| compound | space group | functional | remark | result |
|---|---|---|---|---|
| Ti2PdCu2 | P4/nmm | r2SCAN | - | average Bader charge of Ti 1.17 e; average Bader charge of Pd -1.03 e; average Bader charge of Cu -0.62 e |
| Rb3CuPd2F9 | C2/m | r2SCAN | - | hull distance 12 meV/atom; atomization energy per atom 3.69 eV per atom; density 5.13 g/cm³ |
| Pd3Sn2 | Ibam | r2SCAN | - | nearest-neighbour Pd–Pd distance 2.64 Å; distance between the nearest palladium and tin atoms 2.68 Å |
| YRuO4 | P21/c | r2SCAN | elastically unstable | stiffness coefficient c46 1.9 GPa |
| BaSr4O5 | C2/m | r²SCAN shifted to the HSE06 gap | - | n∞ 1.85; ε∞ 3.42; optical constant n at 589 nm 1.88; optical birefringence (λ → ∞) 0.002; birefringence at 589 nm 0.002; Abbe no. 34 |
| Ca2RhBi2 | C2/m | r²SCAN+rVV10 | - | L* (CIELAB colour) 69; CIELAB a* -1; b* coordinate in CIELAB colour space 2; C*ab 2 |
| Sr3LaMn2W2O12 | P1 | r²SCAN+U | - | stiffness coefficient c44 76.1 GPa; stiffness coefficient c55 68.1 GPa; stiffness coefficient c66 58.0 GPa; stiffness coefficient c14 -3.3 GPa; stiffness coefficient c15 7.9 GPa; stiffness coefficient c16 0.8 GPa |
| NaCoHfS3 | P21/m | r2SCAN | - | volume 19.6 Å^3/atom |